| Formula | Space group | System | Theory | Remark | Result |
|---|---|---|---|---|---|
| C | Fd-3m | Be on C's site next to S on C's site, charge -1, spin 1/2, about Cs symmetry, nucleus: S with 3 C at 1.70 to 1.78 Å and 1 Be at 1.76 Å, part of the defect and with the most spin | HSE06 | - | ³³S nuclear quadrupole coupling constant 24.9 MHz; asymmetry parameter η 0.86; Voronoi spin population of the atom 0.283 electrons; net s-electron spin within the atom's projector augmented-wave sphere 0.007 electrons; atomic p spin population ρ_p (PAW sphere) 0.129 electrons; integrated d spin density inside the atomic PAW sphere 0.087 electrons |
| monoclinic hafnium oxide | - | S_{O}-F_{O} associate, charge 0, spin 1/2, on the O site with 3 Hf at a mean 2.08 Å and the O site with 3 Hf at a mean 2.08 Å, about C1 symmetry, nucleus: S with 4 Hf at 2.40 to 3.03 Å, 1 F at 2.63 Å and 2 O at 2.73 to 2.75 Å, part of the defect, 2.4 Å from the atom with the most spin | PBEsol on HSE06 geometries | this charge is never the stable one | ³³S nuclear quadrupole coupling constant -7.28 MHz; Voronoi spin population of the atom 0.018 electrons |
| wurtzite AlN | P63mc | S on N's site next to Ti on Al's site, charge +1, spin 1/2, about Cs symmetry, nucleus: S with 3 Al at 2.21 Å and 1 Ti at 2.36 Å, part of the defect, 2.36 Å from the atom with the most spin | PBEsol on HSE06 geometries | - | ³³S nuclear quadrupole coupling constant 0.36 MHz; Voronoi spin population of the atom 0.035 electrons |